Computed values

| crystal | symmetry | case | method | remark | formation energy per atom [eV per atom] | observed |
|---|---|---|---|---|---|---|
| tetragonal InGeSbTe4 | No. 119 | - | PET-OMat-S (machine-learned potential) | - | -0.06 | - |
| tetragonal CdSnO2 | No. 99 | - | LDA | doubtful: it includes the strain energy of another functional's geometry | -1.05 | - |
| cubic CoCu | No. 221 | - | MACE-MPA-0 (machine-learned potential) | - | 0.29 | - |
| rhombohedral V3CN2 | No. 155 | - | LDA | - | -1.14 | - |
| monoclinic CoPtGeSi | No. 6 | - | GGA-PBE | - | -0.45 | - |
| tetragonal KTlF4 | No. 140 | - | SevenNet-0 (machine-learned potential) | - | -2.16 | - |
| HfTiSi4 | F222 | - | PET-OMat-S (machine-learned potential) | - | -0.49 | - |
| Sr2NiBi2O6 | Cmce | - | PBE+U | - | -2.03 | - |
| CsKNb2O6 | P4/mmm | - | GGA-PBEsol | - | -2.52 | - |
| WTiTe4 | P-6m2 | - | PET-MAD-S 1.6 (machine-learned potential) | doubtful: it includes the strain energy of another functional's geometry | -0.40 | - |
| tetragonal InAlN2 | No. 122 | - | PET-OMat-S (machine-learned potential) | - | -0.68 | - |
| trigonal NbWSe2Te2 | No. 156 | - | SevenNet-0 (machine-learned potential) | doubtful: it includes the strain energy of another functional's geometry | -0.51 | - |
| hexagonal InPS2 | No. 187 | - | GGA-PBEsol | - | 0.09 | - |
| SnReSe4 | P2/m | - | rev-vdW-DF2 | - | -0.18 | - |
| hexagonal HfTa8AlC6 | No. 187 | - | GGA-PBEsol | - | -0.60 | - |
| SnHfSi2O8 | Imm2 | - | GGA-PBEsol | - | -2.54 | - |
| orthorhombic HfV2O6 | No. 21 | - | r²SCAN | doubtful: it includes the strain energy of another functional's geometry | -2.84 | - |
| CdMn2O4 | Fddd | - | revTPSS | doubtful: it includes the strain energy of another functional's geometry | -1.51 | - |
| ZrTiNbN3 | Imm2 | - | GGA-PBEsol | - | -1.69 | - |
| trigonal WReSeTe3 | No. 156 | - | GGA-PBE | doubtful: it includes the strain energy of another functional's geometry | 0.00 | - |
| orthorhombic NaInS2 | No. 33 | - | GGA-PBE | doubtful: it includes the strain energy of another functional's geometry | -0.87 | - |
| cubic MgZn13 | No. 226 | - | SevenNet-l3i5 (machine-learned potential) | - | 0.00 | - |
| tetragonal Ru8CuAl7 | No. 139 | - | BLYP | doubtful: it includes the strain energy of another functional's geometry | -0.48 | - |
| GaB4N5 | R3m | - | LDA | doubtful: it includes the strain energy of another functional's geometry | -1.18 | - |
| trigonal Ge2Ga2S5 | No. 164 | - | revTPSS | doubtful: it includes the strain energy of another functional's geometry | -0.41 | - |
| Fe4GeSi3 | R3 | - | PET-OMat-S (machine-learned potential) | - | -0.38 | - |
| CuZnAlAs2 | Pmmm | - | GGA-PBE | - | 0.15 | - |
| AlInAu2Sb4 | P222 | - | r²SCAN | - | 0.07 | - |
| monoclinic Na3PS2Se2 | No. 9 | ordered P1 structure | GGA-PBEsol | doubtful: the cells may differ in a second way, such as a distortion that only some of them made, so their differences needn't come from the stated change | -0.82 | - |
| orthorhombic strontium dioxide | No. 63 | - | GGA-PBEsol | - | -1.98 | SrO2 (I4/mmm): formation enthalpy -640 kJ/mol (298 K) |
| rhombohedral ScBiO3 | No. 161 | - | LAK | doubtful: it includes the strain energy of another functional's geometry | -2.60 | - |
| orthorhombic BaCa2Ti3O9 | No. 65 | - | GGA-PBE | doubtful: it includes the strain energy of another functional's geometry | -3.04 | - |